{"compound": "PbZrBa2O6", "space_group": "Fm-3m", "system": "uniaxial [111] strain of +1%", "method": "PBEsol", "calculated smallest valence-to-conduction band gap at the same k-point [eV]": 2.361}
{"compound": "Ga3Cu3S3Te2Se", "space_group": "P31m", "method": "rVV10", "remark": "without LO-TO splitting", "highest Γ-point phonon frequency [cm^-1]": 310}
{"compound": "Ga2AlPSb2", "space_group": "P3m1", "method": "PET-OMat-S (machine-learned potential)", "G_VRH [GPa]": 32.04, "aggregate Young's modulus Y (VRH) [GPa]": 80.06, "elastic modulus C11 [GPa]": 101.8, "elastic modulus C12 [GPa]": 33.22, "elastic modulus C13 [GPa]": 24.12, "elastic modulus C33 [GPa]": 112.6}
{"compound": "ordered Mg0.5Hg0.5S0.25Se0.75", "space_group": "P3m1", "system": "(10-10) biaxial strain, ε = -2%", "method": "PBEsol", "V/N [Å³ per atom]": 26.1}
{"compound": "LiZrIrSn", "space_group": "F-43m", "method": "HSE06", "calculated smallest valence-to-conduction band gap at the same k-point [eV]": 2.658}
{"compound": "ZrSrP2O8", "space_group": "C2/m", "system": "in the BaZrP2O8 lattice", "method": "PBEsol", "wavenumber of the lowest-lying optical phonon at the Brillouin zone centre (negative if imaginary) [cm^-1]": -37.78, "average high-frequency dielectric constant": 3.030, "static refractive index n(0) averaged over directions": 1.741}
{"compound": "Sn2YMg", "space_group": "P4/mmm", "method": "LDA", "elastic modulus C13 [GPa]": 48.21, "elastic modulus C33 [GPa]": 119.0, "elastic modulus C44 [GPa]": 31.72, "Poisson's ratio (Hill)": 0.314, "aggregate compressional wave velocity V_P [km s⁻¹]": 4.067, "speed of sound (shear waves, polycrystal) [km s⁻¹]": 2.117}
{"compound": "HgRbP", "space_group": "P4/nmm", "method": "PBEsol", "V/N [Å³ per atom]": 27.2}
{"compound": "TaRuCo", "space_group": "P63/mmc", "system": "at 9 GPa", "method": "r²SCAN", "calculated band gap [eV]": 0.00}
{"compound": "BaSbO3", "space_group": "R-3", "system": "-2.25% equibiaxial strain in (11-20), other strain components zero", "method": "PBEsol", "ΔE vs. the undeformed cell [meV per atom]": 14.43, "mean in-plane stress σ_∥ (positive = tensile) [GPa]": -7.271}
{"compound": "HgCuAgGeSe4", "space_group": "I-4", "method": "PBEsol", "G_VRH [GPa]": 18.58, "aggregate Young's modulus Y (VRH) [GPa]": 50.62, "elastic modulus C11 [GPa]": 78.29, "elastic modulus C12 [GPa]": 54.40, "elastic modulus C13 [GPa]": 53.72, "elastic modulus C33 [GPa]": 70.92}
{"compound": "Rb5H4Cl", "space_group": "Immm", "method": "HSE06", "elastic Debye temperature θ_D [K]": 191.5}
{"compound": "ordered Mg0.5Zn0.5O", "space_group": "I41/amd", "system": "under 5 GPa", "method": "PET-OMAD-S (machine-learned potential)", "V/N [Å³ per atom]": 9.3}
{"compound": "ordered BaSn0.25Ge0.75O3", "space_group": "P1", "method": "MACE-MPA-0 (machine-learned potential)", "B_0 [GPa]": 47}
{"compound": "ThNa2As2", "space_group": "P-3m1", "method": "PET-OMat-S (machine-learned potential)", "wavenumber of the lowest-lying optical phonon at the Brillouin zone centre (negative if imaginary) [cm^-1]": 100.5}
{"compound": "NbW2", "space_group": "Cmcm", "system": "(100) biaxial strain, ε = -2.4%", "method": "PBEsol", "wavenumber of the lowest-lying optical phonon at the Brillouin zone centre (negative if imaginary) [cm^-1]": 125.0}
{"compound": "theta-MnN", "space_group": "I4/mmm", "system": "-1.5% uniaxial strain along [110]", "method": "MACE-MPA-0 (machine-learned potential)", "maximum zone-centre vibrational frequency of the computational cell [cm^-1]": 339.4, "ΔE vs. the undeformed cell [meV per atom]": 0.982, "uniaxial normal stress (compression negative) [GPa]": -2.366}
{"compound": "cubic Al3Ti", "method": "EAM (force field)", "wavenumber of the lowest-lying optical phonon at the Brillouin zone centre (negative if imaginary) [cm^-1]": 230.9}
{"compound": "AlGa2NP2", "space_group": "Imm2", "system": "under 2 GPa", "method": "r²SCAN", "unit cell dimension a [Å]": 3.597, "lattice parameter b [Å]": 3.651, "length of lattice vector c [Å]": 14.97, "density [g/cc]": 4.093, "mean NN distance [Å]": 2.151, "smallest first-neighbour distance of phosphorus [Å]": 2.282}
{"compound": "Ni3Cu3Pt2", "space_group": "Fmmm", "method": "r²SCAN", "V/N [Å³ per atom]": 12.2}
{"compound": "RhRbF6", "space_group": "R-3m", "method": "r2SCAN+rVV10", "magnetization M [μ_B/atom]": 0.25}
{"compound": "CoTaSi", "space_group": "Cmcm", "method": "PBEsol", "aggregate compressional wave velocity V_P [km s⁻¹]": 6.234, "speed of sound (shear waves, polycrystal) [km s⁻¹]": 3.573, "elastic Debye temperature θ_D [K]": 502.7}
{"compound": "SnGaPt4", "space_group": "P4/mmm", "method": "r²SCAN", "V/N [Å³ per atom]": 17.9}
{"compound": "CuYSrSe3", "space_group": "Cmcm", "method": "HSE06", "calculated smallest valence-to-conduction band gap at the same k-point [eV]": 2.187}